First-principles data

Crystal	Case	Method	Remark	out-of-plane IR intensity per cell [km/mol]
α-cristobalite SiO2(101) slab bearing 4.9 single silanols (≡Si-OH) per square nanometer of surface	band of the bend of CH bonded to two C and Hf (the 5th highest in wavenumber of 5 such; 3 modes per cell) at the reacting site before the step O-Hf(C5H5)(OH)2* + H2O → O-Hf(OH)3* + CpH (earlier: HfCp(NMe2)3 binds at O-H and loses NMe2 as HNMe2, then H2O replaces the grafted group's NMe2 with OH, releasing HNMe2 (twice)), 1.6 nm² surface cell	r2SCAN+rVV10	not checked against measurements	68
amorphous Si3N4 surface terminated with 4.3 NH2 and 4.3 NH groups per nm²	band of the symmetric N-H stretch of hydrogen-bonded NH2 bonded to Si (one mode per cell) at the reacting site before the step N-H* + Hf(NMe2)4 → N-Hf(NMe2)3* + HNMe2, 1.2 nm² surface cell	rev-vdW-DF2	not checked against measurements; one small patch, and a learned potential made the glass	2.0
clean Si(001)-(2×1) surface	band of the antisymmetric C-H stretch of CH3 bonded to Si (2 modes per cell) at the reacting site after the step SiH3CH3(g) → SiH2CH3* + H* (at neighbouring atoms of two dimers in one row (bare Si and bare Ge)), 2.4 nm² surface cell	rev-vdW-DF2	not checked against measurements; the product may have lower forms	1.0